{"formula": "Sc3Ru2Ga", "sg": "P4/mmm", "case": "(101) surface, 12.2 Å film", "xc": "N12", "work function Φ [eV]": 3.45}
{"formula": "AuSn4Sb2", "sg": "C2/m", "case": "(100)-oriented surface, 17.8 Å thick film", "xc": "MVS", "work function Φ [eV]": 4.46}